Simulation summary

crystal, symmetry, case, method, remark, result
tetragonal Cu2VZrSi4, "P4mm, no. 99", -, GGA-PBEsol, -, volume per atom 13.8 Å³/atom
KHCl2, R-3m, -, TM, doubtful: it includes the strain energy of another functional's geometry, energy relative to the P21/m phase 31.47 meV per atom
orthorhombic ZrAl2O5, "Cmcm, no. 63", -, rigid-ion Morse (force field), without LO-TO splitting, top zone-centre optical mode 1025 cm⁻¹
triclinic FeCuBr2I2, "P1, no. 1", +1% biaxial strain in the (001) plane, HSE06, -, orientationally averaged effective hole mass (harmonic average) 2.259 m0; maximum site-projected spin moment 3.931 μ_B; strain energy 0.114 meV per atom; average in-plane stress (tensile positive) 0.047 GPa
FePdNi, Ama2, -, PET-OMat-S (machine-learned potential), -, volume per atom 12.9 Å³/atom
orthorhombic SnGa2NiAg2La3, "Amm2, no. 38", -, HSE06, -, electronic DOS in a window of about ±0.4 eV centered on the Fermi energy 0.508 states/eV per atom
tetragonal MoMnO4, "P4/nbm, no. 125", on the lattice of CaMoO4, LAK, -, maximum site-projected spin moment 4.609 μ_B
monoclinic C3H9ClSi, "P2_1/m, no. 11", +5.4% shear strain between [001] and [010], MGGAC, doubtful, orientationally averaged effective hole mass (harmonic average) 2.421 m0
cubic Ni4ZrSb, "F-43m, no. 216", -1.2% biaxial strain in the (001) plane, HSE03, -, electronic DOS in a window of about ±0.2 eV centered on the Fermi energy 0.136 states/eV per atom; spin polarization around the Fermi energy -4.30 %; maximum site-projected spin moment 0.458 μ_B
hexagonal IrTiSi, "P-62m, no. 189", -, r²SCAN, -, volume per atom 14.5 Å³/atom
tetragonal Cs2GeBr4, "I4/mmm, no. 139", -, GGA-PBEsol, -, compression modulus 18 GPa
tetragonal Zn2CaSi2, "I4/mmm, no. 139", on the lattice of CaAu2Si2, r²SCAN, -, electronic DOS in a window of about ±0.2 eV centered on the Fermi energy 0.150 states/eV per atom